HI* on C2H5-precovered Ru(0001), 5.9 C2H5 nm⁻², periodic surface cell of 1.02 square nanometres
functional: r2SCAN+rVV10//rev-vdW-DF2
remark: the same calculation in rev-vdW-DF2 missed its lab check on clean surfaces
Ead (negative = bound): -0.29 eV

1L MoS2 covered by amorphous HfO2, O atom (bonded to 3 Hf at 2.03 to 2.19 Å; 4.4 Å from the defect's centre; 6.6 Å into the amorphous HfO2 from the interface) at an O vacancy (charge +2; 5.1 Å into the amorphous HfO2 from the interface) in a stack
functional: HSE06 ΔSCF on HSE06+D3(BJ) geometries
remark: atoms' shifts narrowly missed their lab check; one small model of the interface; includes a wider rearrangement of the stack
core-level shift (CLS) of O 1s from its mean binding energy inside the pristine (defect-free) amorphous HfO2: 0.44 eV

Au(111) surface, no adsorbates or surface termination groups, reaction SiH2Cl2 → SiH2Cl* + Cl* (dissociative adsorption), 1.16 nm² simulation cell
functional: RPBE//r2SCAN+rVV10
remark: not checked against measurements
adsorption energy before reaction, E(adsorbed) − E(separated): 0.35 eV
ΔE_rxn from the separated reactants to the product: 1.22 eV

w-AlN, Mg_Al-Mg_Al, charge -1, spin 1/2, about Cs symmetry, nucleus: Mg with 4 N at 1.99 to 2.14 Å, part of the defect, 2.14 Å from the atom with the most spin
functional: DFT-HSE06
remark: the isotropic part lacks core polarization
isotropic hyperfine constant a(²⁵Mg): 4.97 MHz
anisotropic ²⁵Mg hyperfine coupling constant b (A∥ = a + 2b): -1.78 MHz

OsSi (Pm-3m, #221), freestanding nanowire (growth direction [100], diameter 0.81 nm), wire stoichiometry Os6Si6, 12 atoms in the 1D unit cell
functional: DFT-r2SCAN
remark: magnetic here, unlike the bulk, perhaps spuriously; functionals differ widely on its moments; its moments gain little, and may vanish with more k-points
maximum atomic magnetic moment: 0.18 μ_B
minimum atomic magnetic moment m_min (negative when opposite to the largest moment): -0.01 μ_B
net magnetic moment per 12-atom cell (sum of atomic moments): 0.59 μ_B

Ge on Si's site with added H near the interface of nitrided SiO2 on the polar faces of 4H-SiC, 3.2 Å from interface 1 into the 4H-SiC, Si-face (0001) 4H-SiC in contact with nitrided SiO2
functional: DFT-HSE06
remark: one site in one model
net magnetic moment (spin only) in charge state 0: 1 μ_B
Hirshfeld spin moment of the Ge atom carrying the most spin, charge state 0: 0.33 μ_B

(CH3)3CNH2(ad) → (CH3)3CNH(ad) + H(ad) on Cp/Mo(110) (Cp precoverage 2.3 × 10¹⁴ cm⁻²), periodic surface cell of 1.75 square nanometres
functional: harmonic transition-state theory on optB88-vdW//rev-vdW-DF2
remark: the same calculation in rev-vdW-DF2 missed its lab check on clean surfaces' barriers; may be too fast, as any rise to the separated fragments isn't counted
log10 kf(200 °C) in s⁻¹: 6.5
log10 kf(300 °C) in s⁻¹: 7.7
log10 kf(400 °C) in s⁻¹: 8.5

O4SiZr (I4_1/amd, #141), V_Zr, spin-polarized, total moment 2 μB at charge state +2 and 1 μB at charge state +1
functional: HISS
configuration coordinate displacement ΔQ for the +2/+1 transition: 2.50 amu^½ Å
maximum displacement of any atom between the q = +2 and q = +1 geometries: 0.19 Å